Q: What does r2SCAN-D4/SMD//B3LYP-D4 with no outer waters give for the aqueous equilibrium [PtCl4(H2O)2] + Cl⁻ ⇌ [PtCl5(H2O)]⁻ + H2O (remark: the same calculation in ωB97M-V/SMD missed its lab check; the method's mean absolute error on like measurements is 8.8 log units)?
A: The lg K for complex formation at 25 °C is 13.4.

Task: estimate the ωB97X-D3(BJ) result for gaseous SiH3(NH2)⁺ (doublet, cation of: aminosilane).
Answer: shortest centre–ligand Si–H bond distance 1.469 Å, largest Si–H separation between centre and ligand 1.482 Å, r(Si-N) 1.845 Å, smallest angle between two Si–H bonds at the same Si atom 115 °, maximum H-Si-H angle 118 ° and smallest H–Si–N bond angle 98 °

Q: What does HSE06 give for free-standing monolayer 2H-WSe2 with V replacing W beside a missing Se atom (remark: such values missed their lab check)?
A: The trap level E_t − E_v (-/2-) is 2.15 eV, the trap depth E_c − E_t (-/2-) is -0.07 eV and the absolute (-1/-2) transition level (vacuum level = 0) is -3.33 eV.

Task: estimate the PBEsol result for GaN constrained to the flat-layered hexagonal structure with Sc (33.3% of total cations) segregated to every second cation layer along [0001] (no external stress, supercell composition Ga32Sc16N48) (remark: not checked against measurements).
Answer: energy difference from the wurtzite phase, E − E_wurtzite 197.9 meV per formula unit

Task: estimate the PBE0-D3(BJ)//ωB97X-D3(BJ) result for the gas-phase dissociative electron attachment e⁻ + Co(CO)(NO)(NCMe) → Co(CO)(NO)⁻ + MeCN (NCMe: acetonitrile) (remark: not checked against measurements).
Answer: 0 K thermochemical threshold energy -0.39 eV

Q: What does ωB97M(2)//PBE0-D3(BJ) give for the gas-phase reaction BiEtCl2 → BiCl2 + Et (remark: not checked against measurements)?
A: The bond-breaking enthalpy at 298 K is 207.0 kJ/mol.

Q: What does harmonic transition-state theory on r2SCAN+rVV10//rev-vdW-DF2 give for SiFCH3(a) → CH3(a) + SiF(a), NiSi(111), Ni/Si termination (remark: the same calculation in rev-vdW-DF2 missed its lab check on barriers)?
A: The log10 of the forward rate constant in s⁻¹ at 200 °C is 3.6, the log10 of the forward rate constant in s⁻¹ at 300 °C is 5.1, the log10 of the forward rate constant in s⁻¹ at 400 °C is 6.1 and the 300 °C reverse rate constant per site at unit coverages, log10(k/s⁻¹) is -2.9.

Task: estimate the r2SCAN+rVV10 result for ZrCl4 on C(100)-(2×1):H with one H per dimer carbon (0.99 intact molecules per nm²).
Answer: surface distortion energy 0.00 eV, adsorbate strain energy (distortion/interaction analysis) 0.00 eV, adsorbate-surface interaction energy relative to the deformed fragments -0.39 eV, non-local van der Waals contribution to the adsorption energy -0.32 eV, ΔZPE of adsorption 0.01 eV and largest harmonic wavenumber of the adsorbed species 425 cm⁻¹

Task: estimate the ωB97M-V//ωB97X-D3(BJ) result for the gas-phase dissociation TaF5(OH2)⁻ → TaF5⁻ + H2O (remark: not checked against measurements).
Answer: energy of dissociation at 0 K 0.45 eV

Q: What does HSE06 on r2SCAN geometries give for an O atom (bonded to 3 In; 3.38 Å from the defect) at an O vacancy (charge +2; the missing O was bonded to 4 In; nearest metals In at 2.1 Å, In at 2.4 Å, In at 2.6 Å, In at 2.6 Å and Zn at 3.4 Å) in amorphous 10:1:1 indium-gallium-zinc oxide (remark: such values missed their lab check; a learned potential made the glass)?
A: The ¹⁷O quadrupole coupling C_Q (eQV_zz/h) is 5.20 MHz.

Q: What does HSE06 ΔSCF on r2SCAN+rVV10 geometries give for a Cl atom (in BCl2; bonded to B; one of 2 alike) of the adsorbed product of the step N-H* + BCl3 → N-BCl2* + HCl on β-Si3N4 (0001) facet functionalized with NH2 at 6.0/nm² and NH at 6.0/nm² (adsorbate coverage of 0.67 per nm²) (remark: not checked against measurements; the product may have lower forms)?
A: The Cl 2p3/2 binding energy shift relative to Cl bonded to B in gas-phase BCl3 is -2.71 eV.

Task: estimate the B3LYP-D4/C-PCM with no outer waters result for aqueous [Hf(C2H3O2)(OH)4(H2O)]⁻ (octahedral, singlet, ligand bound by 1 carboxyl O; ligand, in any protonation state: acetate).
Answer: O–H bond length of the H with the most positive partial charge 0.970 Å, vibrational zero-point energy 322.4 kJ/mol and coordination number of Hf 6

Q: What does LDA give for Ruddlesden-Popper Sr4Ti3O10 with 1 Hf for Ti in 2 formula units (stress-free, space group C2/m, the ideal Ruddlesden-Popper cell's axes a ≤ b, single domain at 0 K and fixed strain) (remark: the same calculation in r2SCAN+rVV10 missed its lab check)?
A: The average static dielectric constant is 93.2, the static dielectric constant along a is 121, the total (electronic + ionic) dielectric constant along b is 121 and the static relative permittivity along the c axis is 38.4.

Task: estimate the r2SCAN-D4//ωB97X-D3(BJ) result for the gas-phase dissociation ZrCp(NMe2)2 → ZrCp(NMe2) + NMe2 (remark: not checked against measurements).
Answer: bond dissociation energy at 0 K 3.61 eV

Q: What does r2SCAN+rVV10 with HSE06 band edges give for As on B's site in h-BN in P63/mmc (remark: an unsure finite-size correction; the host's gap may be too narrow)?
A: The trap level E_t − E_v (2+/+) is 0.43 eV and the trap depth E_c − E_t (2+/+) is 5.08 eV.

Task: estimate the LDA result for polar o-ZrO2 with 9.38% of the cations replaced by Ge (stress-free, Zr29Ge3O64 SQS supercell, one configuration) (remark: not checked against measurements).
Answer: mean electronic dielectric constant 5.41

Task: estimate the LAK on r2SCAN geometries result for a Zn atom (neighbours O at 1.97, 1.99, 2.00 and 2.25 Å; H at 1.75 Å; nearest metal Zn at 2.89 Å; 1.75 Å from the defect) at interstitial H (charge 0; as H on metal; nearest metals Zn at 1.7 Å, Zn at 1.9 Å, In at 2.7 Å, Ga at 3.1 Å and In at 3.3 Å) in amorphous 3:1:2 indium-gallium-zinc oxide (remark: a learned potential made the glass; the structure isn't a minimum in HSE06; this form is never the stable one in HSE06).
Answer: site-projected s spin magnetisation (PAW sphere) -0.004 electrons, p spin population ρ_p inside the atom's PAW sphere 0.006 electrons and d-orbital spin population in the atom's PAW sphere 0.056 electrons

Q: What does r2SCAN molecular dynamics give for the recoil ejection of H from the surface of initially clean Cu(111) surface with H at a coverage of 6.1 × 10¹⁴ cm⁻² (single recoil event of 2.816 eV, outermost H knocked outward at 0° to the surface normal, 3 H-Cu bonds to the substrate, 0.66 nm² supercell at 0 K)?
A: The ΔE_pot(t = 2.39 fs) is 0.54 eV, the ΔE_pot(t = 5.28 fs) is 1.56 eV, the ΔE_pot(t = 9.55 fs) is 2.33 eV and the ΔE_pot(t = 14.9 fs) is 2.57 eV.

Q: What does r2SCAN+rVV10 give for a single Ga atom on free-standing graphene with a double vacancy in its 555-777 reconstruction (remark: this method missed its lab check)?
A: The E_ads at the most favorable site, referenced to the isolated atom, positive for binding is 2.44 eV, the energy of the transition state for crossing the sheet, with the free atom as zero is 2.78 eV, the E_f at the lowest-energy site (μ_Ga = bulk Ga) is 0.59 eV, the saddle-point energy for Ga permeation through the sheet, relative to bulk Ga is 5.81 eV, the energy relative to an adatom on the pristine sheet at its deepest site is -1.45 eV and the energy of the penetration transition state referenced to the adatom on the pristine sheet is 3.76 eV.

Task: estimate the r²SCAN result for an O atom (neighbours In at 2.05 Å (which has 5 O), In at 2.15 Å (5 O), Zn at 2.20 Å (4 O), In at 2.23 Å (6 O); 2.61 Å from the defect) at interstitial H (charge -1; as H on metal; nearest metals Zn at 1.7 Å, In at 1.9 Å, In at 2.6 Å, Zn at 2.7 Å and In at 3.0 Å) in amorphous 2:1:1 indium-gallium-zinc oxide (remark: such values missed their lab check; a learned potential made the glass; usually not the lowest form at this charge).
Answer: ¹⁷O quadrupole coupling C_Q (eQV_zz/h) 3.34 MHz and quadrupolar asymmetry parameter η_Q 0.71

Task: estimate the ωB97M-V//r2SCAN+rVV10 result for the reaction aniline → NHPh* + H* (by N-H scission, opening one of the surface's Si-N bonds) on NH2/OH/NH-terminated amorphous Si2N2O (1.7, 3.4 and 3.4 groups/nm², respectively) (surface cell area 1.18 nm²) (remark: not checked against measurements; its edge-sharing tetrahedra may be unusually reactive; one patch of a glass that a learned potential made; the slab has a lower form).
Answer: final-state energy with products adsorbed, relative to reactants at infinite separation -0.87 eV

Task: estimate the transition-state theory on HSE06-D3(BJ)//r2SCAN+rVV10 result for TiBr4 adsorbed on amorphous SiO2 surface bearing 4.1 OH groups per nm² (surface cell area 1.45 nm²) (remark: not checked against measurements; one patch of a glass that a learned potential made; the reference surface relaxed to a lower form; the slab has a lower form).
Answer: E_a(molecular desorption, 250 °C) in the Arrhenius rate law 0.77 eV, log10 of the first-order rate constant for molecular desorption in s⁻¹ at 150 °C 8.2, log10 of the first-order rate constant for molecular desorption in s⁻¹ at 250 °C 10.0, log10 of the first-order rate constant for molecular desorption in s⁻¹ at 350 °C 11.1 and log10 of the first-order rate constant for molecular desorption in s⁻¹ at 450 °C 12.0

Q: What does ωB97X-D3(BJ) give for gaseous ScCl3(PH3)⁻ (doublet, anion of: trichloro(phosphine)scandium)?
A: The Hirshfeld charge q(Sc) is 0.14 e, the minimum Hirshfeld atomic charge q(Cl) is -0.41 e, the maximum Hirshfeld partial charge among the Cl atoms is -0.40 e, the Hirshfeld partial charge on the phosphine ligand is 0.06 e, the Sc Hirshfeld spin population is 0.80 and the Hirshfeld spin on each Cl is 0.02.

Q: What does RPBE-D3//r2SCAN+rVV10 give for phenol adsorbed on bare α-Al2O3(0001) (0.73 intact molecules per nm²)?
A: The E_ad (negative values indicate attraction to the surface) is -1.50 eV.

Task: estimate the r2SCAN+rVV10//rev-vdW-DF2 result for the step with initial state CH* and final state C* + H* on Rh (111) (remark: the same calculation in rev-vdW-DF2 missed its lab check; the slab's lower magnetic state isn't used).
Answer: transition-state energy relative to the adsorbed reactant 0.98 eV

Task: estimate the r2SCAN+rVV10 result for substitutional F on the Se site in freestanding GaSe monolayer (remark: a lower bound, as the guest's own compounds aren't counted; not checked against measurements).
Answer: formation energy in charge state 0, Ga-rich conditions, with F in equilibrium with F2 gas -2.15 eV and formation energy in charge state 0, Se-rich conditions, with F in equilibrium with F2 gas -0.89 eV

Q: What does r²SCAN give for the V_Ti–F complex in titanium trialuminide in I4/mmm (F coordinated by 3 Al)?
A: The minimum F-Al distance is 1.90 Å and the F offset from the closest perfect-lattice Ti position (a vacancy) is 1.39 Å.

Q: What does LAK on r2SCAN geometries give for a Ga atom (bonded to 4 O; 3.52 Å from the defect) at interstitial H (charge -1; as H on metal; nearest metals Zn at 1.7 Å, In at 2.0 Å, Ga at 2.4 Å, Zn at 3.0 Å and Ga at 3.1 Å) in a-InGaZnO4 (cooling rate 3 K/ps) (remark: such values missed their lab check; a learned potential made the glass; usually not the lowest form at this charge)?
A: The ⁷¹Ga quadrupolar coupling constant C_Q is 15.8 MHz.

Task: estimate the detailed balance with unit sticking on optB88-vdW//rev-vdW-DF2 result for CO2 adsorbed on Al-terminated Al3Ta(110) (remark: the same calculation in rev-vdW-DF2 missed its lab check on binding energies).
Answer: log10 of the desorption rate constant in s⁻¹ at 200 °C 5.7, log10 of the desorption rate constant in s⁻¹ at 300 °C 7.6 and log10 of the desorption rate constant in s⁻¹ at 400 °C 8.9

Task: estimate the r2SCAN+rVV10 result for wurtzite ZnO(10-10) (initially clean) at a coverage of 4.5 HBr/nm² (1.34 nm² supercell).
Answer: avg. Bader partial charge prior to modification, surface Zn binding 1 added Br 1.24 e, q_Zn from Bader analysis, averaged over surface Zn with 1 bonded added Br, after modification 1.22 e, d_bb(Zn–O), mean over intact back bonds, before modification, surface Zn bonded to 1 added Br 1.888 Å and post-modification average Zn–O back-bond distance (unbroken bonds) at surface Zn sites with 1 added Br 1.993 Å

Task: estimate the B2GP-PLYP-D3(BJ)//ωB97X-D3(BJ) result for the loss of O⁻ from MoOClBr on gas-phase electron attachment to leave neutral MoClBr (remark: not checked against measurements).
Answer: 0 K thermochemical threshold energy 5.52 eV

Task: estimate the a collision-limit estimate on ωB97M(2)//PBE0-D3(BJ) result for the gas-phase reaction ScCl3(PMe3) → ScCl3 + PMe3 (remark: not checked against measurements).
Answer: upper bound on log10(k∞/s⁻¹) at 200 °C 1.2, upper bound on log10(k∞/s⁻¹) at 300 °C 4.2 and upper bound on log10(k∞/s⁻¹) at 400 °C 6.3